First-principles data

## monoclinic hafnium dioxide, S_{O}–S_{O} complex, charge +1, spin 1/2, on the O site with 3 Hf at a mean 2.08 Å and the O site with 3 Hf at a mean 2.08 Å, about C1 symmetry, nucleus: Hf with 6 O at 2.04 to 2.26 Å and 1 S at 2.60 Å, 2.6 Å from the atom with the most spin
DD-PBE0 on HSE06 geometries results
remark: this charge is never the stable one
net spin on the atom (in its Voronoi cell): -0.001 electrons

## 4H-carborundum, Mg_{Si}–Al_{Si} complex, 4H polytype, charge -1, spin 1, on the hexagonal site of Si and the quasi-cubic site of Si, about Cs symmetry, nucleus: Si with 4 C at 1.82 to 1.90 Å, 1.82 Å from the atom with the most spin, mean of 2 alike
DD-PBE0 on HSE06 geometries results
net spin on the atom (in its Voronoi cell): 0.007 electrons